Calculated properties

r²SCAN+rVV10 on r²SCAN geometries run on reconstructed bare monoclinic HfO2(001) with O then replaced by 2 F at 8.5 per nm², recoil ejection of F from the surface, F recoil perpendicular to and away from the surface, site 2.54 Å below the outermost atom, 3 F–Hf surface bonds, cell area 1.06 nm², 0 K (remark: not checked against measurements) finished: unrelaxed binding energy of F (cost of removal as a neutral atom, all atoms fixed) = 7.62 eV
HSE06 + transition-state theory with a kT/h prefactor run on a regular O atom near the interface of Si4O5N2 on Si(001), 0.2 Å into the Si from interface 1, total charge +1, reaction: H in a bond of the channel → H on the interface's O (remark: one path at one site in one model; an end point may not be fully relaxed; more than one step, with one saddle converged; the reactants have a lower arrangement; not checked against measurements) finished: log₁₀ of the forward reaction rate (s⁻¹) including zero-point energy at 125 °C = 3.2, log₁₀ of the forward reaction rate (s⁻¹) including zero-point energy at 400 °C = 7.4
r²SCAN with HSE06 band edges run on MgZn3Se4 (space group P-43m), Zn-site Bi, ordered phase of the alloy, optimal growth conditions for incorporation, chemical potentials of 0 eV (Bi) and -0.99 eV (Zn) relative to their elemental references (remark: not converged with the cell's size; not checked against measurements) finished: formation energy in the +2 charge state with the Fermi level at the valence band maximum = -0.24 eV, formation energy in the +1 charge state with the Fermi level at the valence band maximum = -0.24 eV, formation energy in the -1 charge state with the Fermi level at the valence band maximum = 4.54 eV, formation energy in the -2 charge state with the Fermi level at the valence band maximum = 7.72 eV, formation energy (E_F = E_g/2) = 1.08 eV
PBEsol ΔSCF on r²SCAN+rVV10 geometries run on bare Pd(111) slab, Ru atom (bonded to 4 O) of intact adsorbed RuO4, adsorbate coverage of 0.95 per nm² (remark: not checked against measurements; less sure for a transition metal in a compound) finished: XPS chemical shift of Ru 3d5/2 vs. Ru bonded to 4 O in RuO4(g) (adsorbate-free surface work function added) = -6.68 eV
RPBE//rev-vdW-DF2 run on reaction Mo(CH2CHCH2)Cp(CO)2* → Mo(CH2CHCH2)Cp(CO)* + CO* on Mo(321) precovered with 1.8 (Cp) per nm², A = 1.67 nm² finished: transition-state energy relative to the gas-phase reactant = -0.82 eV
RPBE//rev-vdW-DF2 run on IrF6 adsorbed on Si-terminated IrSi(011) (axes b < a < c) precovered with 7.6 CH3 per nm², A = 1.57 nm² (remark: the same calculation in rev-vdW-DF2 missed its lab check on clean surfaces; the layer rearranges into a higher form than its reference, and a lower one may exist) finished: E_ads (negative if bound) = -0.87 eV
r²SCAN ΔSCF on r²SCAN+rVV10 geometries run on hydroxylated α-Al2O3(0001), with 15.3 bridging OH per nm², C atom (in a molecule with no bond to the surface; bonded to 3 H and C; one of 3 alike) of intact adsorbed (3-aminopropyl)triethoxysilane, coverage 0.73 per nm² (remark: its lab check passed, but had no case like this) finished: C 1s core ionization energy (relative to the vacuum level of the surface with no adsorbate, calibrated using one experimental peak) = 290.07 eV
transition-state theory on PBEsol with r²SCAN+rVV10's prefactor run on single Au atom adsorbed at the B step edge (triangular microfacet) of Ag(111) (remark: the same calculation in r2SCAN+rVV10 missed its lab check on barriers; the prefactor is assumed, and may be tenfold off) finished: exchange-mediated step-descent rate per path, 25 °C = 7.7e+08 s⁻¹, exchange-mediated step-descent rate per path, 100 °C = 3.4e+09 s⁻¹, exchange-mediated step-descent rate per path, 250 °C = 1.8e+10 s⁻¹, exchange-mediated step-descent rate per path, 400 °C = 4.6e+10 s⁻¹
HSE06 on r²SCAN geometries run on amorphous Ga-Zn-O with Ga:Zn = 1:5, O atom (neighbours Zn at 1.86 Å (which has 2 O), Zn at 1.92 Å (4 O), Zn at 1.92 Å (4 O); 3.04 Å from the defect) at an O vacancy holding one H (charge 0; as H on metal; the missing O was bonded to 1 Ga and 3 Zn; nearest metals Zn at 1.6 Å, Ga at 1.9 Å, Zn at 2.3 Å, Zn at 2.3 Å and Ga at 3.2 Å) (remark: not checked against measurements; a learned potential made the glass; it may ionize in a larger cell; this form is never the stable one in HSE06) finished: Fermi contact coupling A_iso of ¹⁷O = -54.3 MHz, principal ¹⁷O hyperfine coupling constant of smallest magnitude = -46.6 MHz, principal ¹⁷O HFCC (middle in magnitude) = -46.8 MHz, largest-magnitude principal value of the ¹⁷O hyperfine tensor = -69.7 MHz
ωB97M-V//r²SCAN+rVV10 run on hydroxylated tetragonal SrTiO3(001), SrO-ended, with 3.3 OH that bridge two Sr and 3.3 lattice OH per nm², etch step *Ti + *OH + HF(g) + NH3(g) → *Ti-F + H2O(g) + NH3(g) (HF turning OH into H2O, with NH3 as the proton's relay, with its F going to Ti), 1.21 nm² cell (remark: not checked against measurements; a higher saddle may lie on the way; the saddle covers only a later part of the step; the surface is metastable, as it has a lower form) finished: activation energy from the initial state = 1.18 eV, apparent activation barrier relative to the separated reactants = -1.11 eV
r²SCAN-D4/SMD//B3LYP-D4 run on combined attack of HF and H3O⁺ on a Si(OH)3-GeH3 cluster representing SiGe with Si–Ge bond rupture in aqueous medium, 3 additional explicit water molecules, 1 M preassociated etchant, associative pathway (remark: this method missed its lab check; ωB97M-V's barriers for Ge and SiGe are far above those from measured etch rates) finished: ΔG‡ at 25 °C (maximum rise in G from the reactants or any prior minimum) = 74.3 kJ/mol, lg(k/s⁻¹) per bond from Eyring theory at 25 °C and c(preassociated etchant) = 1 mol/L = -0.2
optB86b-vdW run on AbA AbA-stacked WSSe bilayer with the lower layer ordered Se-W-S and the upper layer S-W-Se, from the bottom, under -2% biaxial strain, stacking listed bottom to top, anions in uppercase (remark: not checked against measurements; sensitive to the choice of valence shells) finished: energy difference ΔE with respect to the AbA BcB stacking order = 67.13 meV per unit cell, vertical distance between the nearest atomic planes of adjacent layers = 3.634 Å
r2SCAN run on cubic yttrium oxide (space group Ia-3), Y-site Bi, Y site with 6 O ligands, mean bond length 2.28 Å, net spin moment 1 μB when the charge is -3 and 0 μB when it is -4 (remark: one charge is never the lowest (negative U); it has rearranged away from the named sites; the same atoms are lower as another defect) finished: ΔQ (-3/-4) = 3.43 amu^½ Å, maximum ionic displacement between the -3 and -4 charge states = 0.26 Å
RPBE ΔSCF on r²SCAN+rVV10 geometries run on bare TiN(100), surface N atom (bonded to 5 Ti, and to W of the adsorbate; level with the adsorbate-free surface's top heavy atom) beside intact adsorbed WCl5, coverage 0.86 per nm² (remark: its lab check passed, but had no case like this) finished: N 1s binding energy (referenced to the Fermi level, calibrated to one measured line) = 397.79 eV, N 1s binding energy shift relative to the substrate peak = 0.57 eV
r2SCAN run on amorphous oxide with a metal composition of In:Ga:Zn = 1:3:6, O atom (bonded to 1 Ga and 3 Zn; 2.91 Å from the defect) at interstitial H (charge -1; as H on metal; nearest metals Zn at 1.6 Å, Zn at 1.7 Å, Zn at 2.9 Å, Zn at 3.1 Å and Zn at 3.2 Å) (remark: such values missed their lab check; a learned potential made the glass; usually not the lowest form at this charge; includes a lasting rearrangement of the glass) finished: nuclear quadrupole coupling constant C_Q of ¹⁷O = 1.87 MHz, EFG tensor asymmetry = 0.83
PBEsol ΔSCF on r²SCAN geometries run on amorphous ZrO2 film with TiN(001) top and bottom electrodes and 5.2 × 10¹⁴ cm⁻² of extra oxygen, O atom (bonded to 3 Zr at 2.14 to 2.18 Å; 2.4 Å from the defect's centre; 3.9 Å into the amorphous ZrO2 from the electrode's outer plane) at an O vacancy (1.9 Å into the amorphous ZrO2 from the electrode's outer plane) in a stack (remark: atoms' shifts narrowly missed their lab check; one small model of the interface; a lower structure may be missing; the oxide's binding energies are probably too high) finished: O 1s BE (vs. E_F, calibrated to one measured line) = 530.13 eV
LDA run on 8-formula-unit perovskite SrZrO3 cell containing 2 Nd in place of Sr and 1 vacant Sr site, Pm-symmetry configuration, lowest in energy of those found, stress σ = 0, pseudocubic directions with c ≥ b ≥ a (remark: the same calculation in PBEsol on the r2SCAN+rVV10 structure missed its lab check) finished: electronic dielectric constant along a = 4.65, optical dielectric constant along the b axis = 4.67, high-frequency dielectric constant along c = 4.76
r2SCAN run on amorphous oxide with a metal composition of In:Ga:Zn = 5:1:3, H on metal at an O vacancy holding two H (charge 0) (remark: such values missed their lab check, which had only other elements; a learned potential made the glass; some sites include a lasting rearrangement of the glass) finished: magnitude of the ²H NQCC C_Q, 12-site average = 0.055 MHz, ²H nuclear quadrupole coupling constant C_Q (absolute value, minimum over 12 sites) = 0.034 MHz, largest absolute ²H quadrupole coupling constant C_Q among 12 sites = 0.075 MHz, 1σ width of the distribution of ²H quadrupolar coupling (C_Q) magnitudes over 12 sites = 0.012 MHz
transition-state theory on rev-vdW-DF2//r²SCAN+rVV10 run on β-ZrF4(100) with one added ZrF4 unit, ligand transfer F* + AlCl(CH3)2 → CH3* + AlFCl(CH3), which hands CH3 to the added Zr atom (originally bonded to 6 F), 1.54 nm² cell (remark: r2SCAN+rVV10 missed its lab check on barriers; a higher saddle may lie on the way; a lower path may exist; a surface atom is also pulled from its site; the products lie above the transition state) finished: log10 of the gas-surface reaction rate per open site in s⁻¹ at 1 Torr and 250 °C, gas phase as the initial state = -0.4, log10 of the gas-surface reaction rate per open site in s⁻¹ at 1 Torr and 350 °C, gas phase as the initial state = -0.7, log10(k/s⁻¹) from the adsorbed state at 150 °C = -1.8, log10(k/s⁻¹) from the adsorbed state at 250 °C = 0.7, log10(k/s⁻¹) from the adsorbed state at 350 °C = 2.3
PBEsol run on Hf0.5Zr0.5O2:(La,H) in the polar Pca2₁ phase, 6.25% cation-site La and 3.12% anion-site H, stress-free, single Hf15Zr15La2O62H2 special quasirandom structure, collective polarization reversal through the Pbcm intermediate with oxygen crossing the cation planes (remark: the same calculation in r2SCAN+rVV10 missed its lab check; real films switch at far lower fields) finished: homogeneous-switching coercive field from the path's steepest slope, forward = 16.3 MV/cm, intrinsic E_c from the steepest slope of the path (backward) = 16.1 MV/cm
harmonic transition-state theory on r²SCAN+rVV10//rev-vdW-DF2 run on bond-breaking step that turns adsorbed CH3CHCH2 into adsorbed CH3CCH2 plus hydrogen adatom on Hf/N-terminated HfN(100) (remark: the same calculation in rev-vdW-DF2 missed its lab check on barriers) finished: log10 of the forward rate constant in s⁻¹ at 200 °C = 3.7, log10 of the forward rate constant in s⁻¹ at 300 °C = 5.4, log10 of the forward rate constant in s⁻¹ at 400 °C = 6.6, log10 of the reverse rate constant in s⁻¹ at 300 °C, per site at unit coverages = 5.3, log10 of the reactive sticking coefficient at 300 °C = -0.1
transition-state theory on r²SCAN+rVV10 run on α-cristobalite SiO2(101) with a single-silanol density of 4.9 nm⁻², reaction Mg-O-H* + Ti(OMe)4 → Mg-O-Ti(OMe)3* + MeOH (next cycle's ligand exchange; following O-H* + MgCp2 → O-Mg(C5H5)* + CpH and then O-Mg(C5H5)* + H2O → O-Mg(OH)* + CpH; the grafted Mg is bonded to two O and one OH of the surface), simulation cell of area 1.63 nm² (remark: this method missed its lab check on barriers; the products lie above the transition state; the starting surface has a lower form) finished: log10(k/s⁻¹) from the adsorbed state at 100 °C = 2.9, log10(k/s⁻¹) from the adsorbed state at 200 °C = 5.0, log10(k/s⁻¹) from the adsorbed state at 300 °C = 6.3, log10(k/s⁻¹) from the adsorbed state at 400 °C = 7.2
HSE06 on r²SCAN geometries run on amorphous oxide with a metal composition of In:Ga:Zn = 2:3:1, In atom (with a share of the trapped electrons; neighbours O at 2.15, 2.23, 2.23 and 2.38 Å; nearest metal Ga at 2.70 Å; 1.59 Å from the defect) at an O vacancy with one H 2.5 Å away (charge -1; as H on metal; the missing O was bonded to 2 In, 1 Ga and 1 Zn; the metals nearest to the vacant site are In at 1.6 Å, Ga at 1.7 Å, Zn at 2.3 Å, In at 2.6 Å and In at 3.5 Å) (remark: such values missed their lab check, which had only other elements; a learned potential made the glass; metals trap two of the electrons, and in HSE06 such forms are almost never as stable as charge +1) finished: ¹¹⁵In C_Q = -253 MHz, EFG tensor asymmetry = 0.65
r2SCAN run on amorphous oxide with a metal composition of In:Ga:Zn = 10:1:1, In atom (bonded to 6 O; to 5 O without the defect; 3.82 Å from the defect) at an O vacancy (charge 0; the missing O was bonded to 2 In and 1 Ga; nearest metals In at 1.7 Å, Ga at 1.8 Å, In at 2.6 Å, Zn at 3.7 Å and Ga at 3.8 Å) (remark: not checked against measurements; a learned potential made the glass; with the core hole its sign may differ) finished: In 1s binding energy shift without final-state effects, relative to the In average in the defect-free film = 0.04 eV, In 1s binding energy shift in the initial-state approximation, relative to the same atom without the defect = 0.50 eV
HSE06 run on a P vacancy near the interface of Al2O3 on In-terminated InP(001), 2.0 Å into the InP from interface 1, the upper cation-terminated (001) face of InP against Al2O3 (remark: one site in one model; one charge is only metastable; includes a wider rearrangement of the stack; this method missed its lab check) finished: Fermi level position above the InP VBM where the stable charge state changes between +3 and +1 = -0.01 eV, Fermi level position above the InP VBM where the stable charge state changes between +2 and +1 = -0.60 eV
r2SCAN run on wurtzite GaN (space group P63mc), Fe on Ga's site next to interstitial N, charge 0, Cs symmetry, local vibrational mode: the 3rd highest of 4, in a phonon gap (remark: its lab check passed, but had no case like this) finished: harmonic wavenumber ν̃ = 474 1/cm, harmonic wavenumber after ¹⁴N → ¹⁵N isotopic substitution at the defect N atom = 470 1/cm, harmonic vibrational wavenumber after ¹⁴N → ¹⁵N isotopic substitution of one N atom 1.32 Å from the defect's N = 467 1/cm
r²SCAN+rVV10 run on a bilayer of BiTeI (Te-Bi-I from the bottom) sliding from AbC AbC to AbC BcA stacking, sites lettered from the bottom, anions in capitals (remark: not checked against measurements) finished: barrier to interlayer sliding from the AbC BcA stacking order = 15.87 meV per unit cell, maximum lateral shear stress between the layers, starting from AbC AbC stacking = 269 MPa
PBE0-D3(BJ) on r²SCAN+rVV10 geometries run on GeSe in the amorphous state, reaction Ge-Ge + H2S → Ge-SH + H-Ge of one molecule with one Ge-Ge bond, at one 2.5 Å bond picked for a low product and as typical, with the attacked Ge bonded to 3 Se and 1 Ge, and the leaving Ge to 4 Ge at angles of 82°, 107° and 112° to the bond (remark: not checked against measurements; a learned potential made the glass) finished: energy of the unreacted molecule adjacent to the bond vs. the isolated molecule and guest-free glass = 0.81 eV
HSE06 on r²SCAN geometries run on amorphous In-Ga oxide (In:Ga = 2:1), O atom (bonded to 2 In and 2 Ga; 3.58 Å from the defect) at an O vacancy holding two H (charge +2; as one H on metal and a hydroxyl; the missing O was bonded to 4 In; nearest metals In at 2.1 Å, In at 2.2 Å, In at 2.5 Å, In at 2.6 Å and Ga at 3.6 Å) (remark: such values missed their lab check; a learned potential made the glass) finished: nuclear quadrupole coupling constant C_Q of ¹⁷O = -3.19 MHz
r²SCAN-D4//ωB97X-D3(BJ) run on pre-reactive complex for the protonolysis reaction Sc(NH2)Br2 + NH3 → Sc(NH2)2Br + HBr in the gas phase, singlet spin state (remark: not checked against measurements) finished: enthalpy relative to the separated reactants at 298 K = -134.7 kJ/mol
r2SCAN run on amorphous oxide with a metal composition of In:Ga:Zn = 3:1:2, O atom (bonded to 2 In, 1 Ga and 1 Zn; 2.53 Å from the defect) at an O vacancy holding one H (charge +1; as H on metal; the missing O was bonded to 3 In and 1 Ga; nearest metals Ga at 1.9 Å, In at 2.2 Å, In at 2.3 Å, In at 2.7 Å and Zn at 3.0 Å) (remark: not checked against measurements; a learned potential made the glass; without the cell's charged background, about 0.2 eV higher per unit of positive charge; with the core hole its sign may differ) finished: O 1s binding energy shift without final-state effects, relative to the O average in the defect-free film = -0.25 eV, O 1s binding energy shift in the initial-state approximation, relative to the same atom without the defect = 0.20 eV
DD-r²SCAN run on beta-Ga2O3 (space group C2/m), S on O's site next to interstitial H, on the O site with 3 Ga neighbours at a mean 1.91 Å, net spin 1 μB at charge +2 and 0 μB at charge +1 (remark: one charge is never the lowest (negative U); the pair isn't bound at some charges; such values missed their lab check) finished: lattice relaxation energy in charge state +2, starting from the relaxed structure of charge state +1 = 1.02 eV, Huang–Rhys S of the final charge state +2 after a vertical transition at the geometry of charge state +1 = 31, effective vibrational energy ħΩ of the charge +2 state along the +2/+1 configuration coordinate = 27 meV, lattice relaxation energy in charge state +1, starting from the relaxed structure of charge state +2 = 1.13 eV, Huang–Rhys S of the final charge state +1 after a vertical transition at the geometry of charge state +2 = 32, effective vibrational energy ħΩ of the charge +1 state along the +2/+1 configuration coordinate = 29 meV